DFT results

interface between a-Al2Ba2O5 and Ge; r2SCAN with hybrid band edges (remark: a learned potential made the glass; this method failed its lab check); conduction band lineup (insulator measured from the semiconductor) 2.662 eV; valence band lineup (semiconductor measured from the insulator) 2.274 eV
BP (001)–V3Si interface; r2SCAN with HSE06 band edges (remark: this method failed a lab check: a barrier's change between two contacts on one III–V crystal; this method failed a lab check: a barrier's change between two nitrides or other such compounds on Si or Ge); n-SBH 1.09 eV; p-SBH 0.86 eV